Calculated properties

compound & symmetry & case & method & remark & result \\
\hline
SmAg2Ge2 & I4/mmm & -1% biaxial strain in the (001) plane & r2SCAN & - & DOS near E$_F$ (about ±0.2 eV) 0.889 states/eV per atom; spin polarization near the Fermi level 70.24 %; largest single-site spin moment (m$_{max}$) 5.327 Bohr magnetons; elastic strain energy 0.252 meV per atom; half-trace of the in-plane stress tensor (compression negative) -1.162 GPa \\
Ba2CoLiN & P4/mmm & on the lattice of Ba2CoAgN & PBEsol & - & DOS near E$_F$ (about ±0.2 eV) 0.548 states/eV per atom; shear modulus (VRH average) 27.74 GPa; isotropic Young's modulus in the Voigt–Reuss–Hill (VRH) scheme 71.16 GPa; elastic modulus C$_{11}$ 98.56 GPa; elastic modulus C$_{12}$ 13.25 GPa; elastic modulus C$_{13}$ 17.44 GPa \\
Cu7Fe & Fm-3m & - & PBEsol & not the ground state & DOS near E$_F$ (about ±0.2 eV) 0.895 states/eV per atom; spin polarization near the Fermi level -70.36 %; shear modulus (VRH average) 58.79 GPa; isotropic Young's modulus in the Voigt–Reuss–Hill (VRH) scheme 157.4 GPa; elastic modulus C$_{11}$ 205.8 GPa; elastic modulus C$_{12}$ 140.9 GPa \\
tetragonal SrMg$_6$Al$_2$ & P4/mmm & (001) in-plane biaxial strain of +1.5%, no out-of-plane cell relaxation & r2SCAN & doubtful & DOS near E$_F$ (about ±0.2 eV) 0.353 states/eV per atom \\